Calculated properties

According to r2SCAN meta-GGA, the (100) face of bismuth scandium sulfide BiSc₃S₆ (P2₁/m) (S-terminated, with Sc and S beneath, from the bulk band edges) has an electron affinity of 4.0 eV.
According to r2SCAN meta-GGA, the (001) face of dysprosium aluminum silicide Dy₂Al₃Si₂ (C2/m) (Si-terminated, with Dy beneath) has an outer atoms move out from slab middle (Si) of 0.08 Å.